Formula & Space group & measured & Method & Result \\
\hline
Na$_{2}$FeO$_{3}$ (sodium iron oxide) & #12 & - & r2SCAN+U & largest atomic moment 3.28 μB; magnetisation 0.00 T; lead of parallel spins over the best other order -64 meV per magnetic atom \\
NaPd$_{2}$Zn$_{3}$ intermetallic & #191 & - & r²SCAN & formation energy -0.41 eV/atom \\
perovskite CrTlO$_{3}$ & - & - & r2SCAN+U & density 9.11 g/cm³; energy above competing phases 50 meV/atom \\
YCo$_{5}$ intermetallic & #191 & - & r²SCAN & lead of parallel spins with both orders on one structure 97.8 meV per magnetic atom; change of the lead of parallel spins for each 1% more volume -2.40 meV per magnetic atom; excess volume of parallel spins over the opposed order -1.57 %; size of the moments with parallel spins over that in the opposed order 1.07 \\
ZrOSe & #156 & - & r2SCAN+D4 & net magnetic moment 0.00 μB/atom \\
Pb$_{7}$Fe$_{7}$F$_{34}$ (lead iron fluoride) & #2 & - & r2SCAN+U & density 6.04 g/cm³; energy above competing phases 4 meV/atom \\
MgTe & F-43m & band gap 3.4 eV (zincblende, direct, low temperature); MgTe (wurtzite, P63mc): density 3.85 g/cm³ & HSE06 & calculated least direct gap 3.27 eV; density 3.73 g/cm³; energy above competing phases -505 meV/atom \\
RuSiAt & P21/c & - & r²SCAN & net magnetic moment 0.00 μB/atom \\